DFT results

| Compound | Symmetry | Case | Functional | Result |
|---|---|---|---|---|
| Ba3Cu2O5 | Immm | (114) slab, outermost layer Cu, subsurface BaO | r2SCAN meta-GGA | outward relaxation of surface Cu atoms relative to the slab center -0.56 Å |
| YAl | Cmcm | (001) slab, outermost layer YAl, subsurface YAl | r2SCAN meta-GGA | outward relaxation of surface Y atoms relative to the slab center -0.12 Å; outward relaxation of surface Al atoms relative to the slab center -0.06 Å |
| β-ZrSi | Cmcm | (001) slab, outermost layer ZrSi, subsurface ZrSi | r2SCAN meta-GGA | outward relaxation of surface Zr atoms relative to the slab center -0.14 Å; outward relaxation of surface Si atoms relative to the slab center 0.07 Å |
| Ti3NbN4 | Pm-3m | (110) slab, outermost layer a half-occupied layer of Ti2N2, subsurface TiNbN2 | r2SCAN meta-GGA | outward relaxation of surface Ti atoms relative to the slab center -0.27 Å; outward relaxation of surface N atoms relative to the slab center -0.04 Å |
| La6As5Te | C2/m | (10-1) slab, outermost layer La, subsurface La4As5Te | r²SCAN+rVV10 | outward relaxation of surface La atoms relative to the slab center -0.09 Å |
| orthorhombic LaScO3 | - | (001) slab, outermost layer 2 O, subsurface O | r2SCAN meta-GGA | outward relaxation of surface O atoms relative to the slab center -0.32 Å |
| Ba2HgS3 | Pnma | (100) surface, ending in Ba over S | r²SCAN+rVV10 | outward relaxation of surface Ba atoms relative to the slab center -0.40 Å |
| La3CS2 | Fddd | (111) slab, outermost layer LaS, subsurface S | r2SCAN meta-GGA | outward relaxation of surface S atoms relative to the slab center -0.09 Å; outward relaxation of surface La atoms relative to the slab center -0.33 Å |
| Fe2VSn | Fm-3m | (111) surface, ending in half a plane of Sn over Fe | r2SCAN meta-GGA | outward relaxation of surface Sn atoms relative to the slab center -0.04 Å |
| Ba2BiInS5 | Cmc21 | (010) surface, ending in S over S | r²SCAN+rVV10 | outward relaxation of surface S atoms relative to the slab center -0.10 Å |
| C18H20CuN4O6 | P-1 | (010) slab, outermost layer H, subsurface O (out of COH), N, H, C, CH (out of COH), CH, C and C | r²SCAN+rVV10 | outward relaxation of surface H atoms relative to the slab center 0.21 Å |
| SrLaZn2Si2 | P-3m1 | (0001) slab, outermost layer a half-occupied layer of Sr, subsurface ZnSi | r2SCAN meta-GGA | outward relaxation of surface Sr atoms relative to the slab center -0.29 Å |
| Y2As4O9 | P-1 | (010) slab, outermost layer YO, subsurface AsO | r2SCAN meta-GGA | outward relaxation of surface O atoms relative to the slab center 0.22 Å; outward relaxation of surface Y atoms relative to the slab center -0.64 Å |
| In2Sn3S7 | P21/m | (102) surface, ending in S over S and InSnS2 | r2SCAN meta-GGA | outward relaxation of surface S atoms relative to the slab center 0.29 Å |
| Sr2SnSbAs | P21/m | (100) slab, outermost layer SnSb, subsurface Sr | r²SCAN+rVV10 | outward relaxation of surface Sn atoms relative to the slab center 0.10 Å; outward relaxation of surface Sb atoms relative to the slab center -0.17 Å |
| Ca2Pt6B | Fm-3m | (111) slab, outermost layer CaPt3, subsurface B | r2SCAN meta-GGA | outward relaxation of surface Ca atoms relative to the slab center 0.38 Å; outward relaxation of surface Pt atoms relative to the slab center -0.11 Å |
| CsCl-type FeRh | - | (100) slab, outermost layer a half-occupied layer of Fe, subsurface Rh | r2SCAN meta-GGA | outward relaxation of surface Fe atoms relative to the slab center -0.13 Å |
| Pd5As | C2/m | (110) slab, outermost layer Pd, subsurface Pd, As, Pd, Pd and Pd | r2SCAN meta-GGA | outward relaxation of surface Pd atoms relative to the slab center -0.23 Å |
| SrNi2F6 | P-31m | (10-11) slab, outermost layer F, subsurface F and Ni | r²SCAN+U | outward relaxation of surface F atoms relative to the slab center -0.04 Å |
| B2 ScMg | - | (110) slab, outermost layer ScMg, subsurface ScMg | r2SCAN meta-GGA | outward relaxation of surface Sc atoms relative to the slab center -0.19 Å; outward relaxation of surface Mg atoms relative to the slab center 0.10 Å |
| Bi2In4S9 | P21/m | (001) slab, outermost layer Bi, subsurface S (out of InS2), S, InS (out of InS2) and In | r²SCAN+rVV10 | outward relaxation of surface Bi atoms relative to the slab center 0.35 Å |
| CoSc7Cl12 | R-3 | (11-20) slab, outermost layer Cl, subsurface Cl | r2SCAN meta-GGA | outward relaxation of surface Cl atoms relative to the slab center -0.09 Å |
| V3Se4 | C2/m | (20-1) slab, outermost layer Se, subsurface VSe | r2SCAN meta-GGA | outward relaxation of surface Se atoms relative to the slab center 0.04 Å |
| La4Ga2O9 | P21/c | (011) surface, ending in O over O and 2 Ga | r2SCAN meta-GGA | outward relaxation of surface O atoms relative to the slab center 0.09 Å |